| Compound | Case | Functional | Remark | Result |
|---|---|---|---|---|
| gas-phase reaction InH2F → InH2 + F | - | a collision-limit estimate on ωB97M-V//PBE0-D3(BJ) | not checked against measurements | upper-limit estimate of log10(k∞ / s⁻¹) at T = 200 °C -38.3; upper-limit estimate of log10(k∞ / s⁻¹) at T = 300 °C -28.8; upper-limit estimate of log10(k∞ / s⁻¹) at T = 400 °C -22.0 |
| the gas-phase reaction LaCl3(C2H4) → LaCl3 + C2H4 | - | a collision-limit estimate on r2SCAN-D4//PBE0-D3(BJ) | not checked against measurements | upper-limit estimate of log10(k∞ / s⁻¹) at T = 200 °C 9.5; upper-limit estimate of log10(k∞ / s⁻¹) at T = 300 °C 10.7; upper-limit estimate of log10(k∞ / s⁻¹) at T = 400 °C 11.5 |
| gas-phase reaction As(OH)3 → As(OH)2 + OH | - | a collision-limit estimate on PBE0-D3(BJ) | not checked against measurements | upper-limit estimate of log10(k∞ / s⁻¹) at T = 200 °C -22.5; upper-limit estimate of log10(k∞ / s⁻¹) at T = 300 °C -15.4; upper-limit estimate of log10(k∞ / s⁻¹) at T = 400 °C -10.4 |
| the gas-phase reaction [Sn(NEt2)2]2 → 2 Sn(NEt2)2 | - | a collision-limit estimate on ωB97M-V//PBE0-D3(BJ) | not checked against measurements | upper-limit estimate of log10(k∞ / s⁻¹) at T = 200 °C 6.0; upper-limit estimate of log10(k∞ / s⁻¹) at T = 300 °C 8.6; upper-limit estimate of log10(k∞ / s⁻¹) at T = 400 °C 10.3 |
| gas-phase reaction RuCpEt(CO)2 → RuEt(CO)2 + Cp | - | a collision-limit estimate on ωB97M(2)//PBE0-D3(BJ) | not checked against measurements; far from the other functionals | upper-limit estimate of log10(k∞ / s⁻¹) at T = 200 °C -25.2; upper-limit estimate of log10(k∞ / s⁻¹) at T = 300 °C -17.2; upper-limit estimate of log10(k∞ / s⁻¹) at T = 400 °C -11.6 |
| gas-phase reaction Li(iPrCp) → Li + iPrCp | - | a collision-limit estimate on CCSD(T)//PBE0-D3(BJ) | not checked against measurements | upper-limit estimate of log10(k∞ / s⁻¹) at T = 200 °C -21.1; upper-limit estimate of log10(k∞ / s⁻¹) at T = 300 °C -14.4; upper-limit estimate of log10(k∞ / s⁻¹) at T = 400 °C -9.7 |
| gas-phase reaction SbH2(NMe2) → SbH2 + NMe2 | - | a collision-limit estimate on ωB97M-V//PBE0-D3(BJ) | not checked against measurements | upper-limit estimate of log10(k∞ / s⁻¹) at T = 200 °C -3.5; upper-limit estimate of log10(k∞ / s⁻¹) at T = 300 °C 0.3; upper-limit estimate of log10(k∞ / s⁻¹) at T = 400 °C 2.9 |
| gas-phase reaction SnH3(OH) → SnH3 + OH | - | a collision-limit estimate on ωB97M(2)//PBE0-D3(BJ) | not checked against measurements | upper-limit estimate of log10(k∞ / s⁻¹) at T = 200 °C -25.1; upper-limit estimate of log10(k∞ / s⁻¹) at T = 300 °C -17.8; upper-limit estimate of log10(k∞ / s⁻¹) at T = 400 °C -12.6 |
| gas-phase reaction [AlH2(OH)]2 → 2 AlH2(OH) | - | a collision-limit estimate on CCSD(T)//PBE0-D3(BJ) | not checked against measurements | upper-limit estimate of log10(k∞ / s⁻¹) at T = 200 °C -6.7; upper-limit estimate of log10(k∞ / s⁻¹) at T = 300 °C -2.2; upper-limit estimate of log10(k∞ / s⁻¹) at T = 400 °C 0.9 |
| gas-phase reaction Zr(CH2Ph)Cl3 → ZrCl3 + CH2Ph | - | a collision-limit estimate on ωB97M(2)//PBE0-D3(BJ) | not checked against measurements | upper-limit estimate of log10(k∞ / s⁻¹) at T = 200 °C -10.5; upper-limit estimate of log10(k∞ / s⁻¹) at T = 300 °C -5.4; upper-limit estimate of log10(k∞ / s⁻¹) at T = 400 °C -1.7 |
| gas-phase reaction ZnH(OEt) → ZnH + OEt | - | a collision-limit estimate on ωB97M(2)//PBE0-D3(BJ) | not checked against measurements | upper-limit estimate of log10(k∞ / s⁻¹) at T = 200 °C -23.1; upper-limit estimate of log10(k∞ / s⁻¹) at T = 300 °C -15.9; upper-limit estimate of log10(k∞ / s⁻¹) at T = 400 °C -10.8 |
| the gas-phase reaction IrF6 → IrF5 + F | - | a collision-limit estimate on r2SCAN-D4//PBE0-D3(BJ) | not checked against measurements | upper-limit estimate of log10(k∞ / s⁻¹) at T = 200 °C -21.1; upper-limit estimate of log10(k∞ / s⁻¹) at T = 300 °C -14.1; upper-limit estimate of log10(k∞ / s⁻¹) at T = 400 °C -9.3 |
| gas-phase reaction W(NtBu)2(OH)2 → W(NtBu)2(OH) + OH | - | a collision-limit estimate on ωB97M(2)//PBE0-D3(BJ) | not checked against measurements | upper-limit estimate of log10(k∞ / s⁻¹) at T = 200 °C -32.9; upper-limit estimate of log10(k∞ / s⁻¹) at T = 300 °C -23.9; upper-limit estimate of log10(k∞ / s⁻¹) at T = 400 °C -17.5 |
| gas-phase reaction Zr(OMe)4(PMe3) → Zr(OMe)4 + PMe3 | - | a collision-limit estimate on PBE0-D3(BJ) | not checked against measurements | upper-limit estimate of log10(k∞ / s⁻¹) at T = 200 °C 12.0; upper-limit estimate of log10(k∞ / s⁻¹) at T = 300 °C 13.0 |
| gas-phase reaction Pt(acnac)2 → Pt(acnac) + acnac | acnac: 4-methylamino-3-penten-2-onato | a collision-limit estimate on ωB97M-V//PBE0-D3(BJ) | not checked against measurements | upper-limit estimate of log10(k∞ / s⁻¹) at T = 200 °C -28.9; upper-limit estimate of log10(k∞ / s⁻¹) at T = 300 °C -20.0; upper-limit estimate of log10(k∞ / s⁻¹) at T = 400 °C -13.7 |
| gas-phase reaction Li(dmp) → Li + dmp | dmp: 3-dimethylaminopropyl | a collision-limit estimate on CCSD(T)//PBE0-D3(BJ) | not checked against measurements | upper-limit estimate of log10(k∞ / s⁻¹) at T = 200 °C -9.6; upper-limit estimate of log10(k∞ / s⁻¹) at T = 300 °C -4.9; upper-limit estimate of log10(k∞ / s⁻¹) at T = 400 °C -1.7 |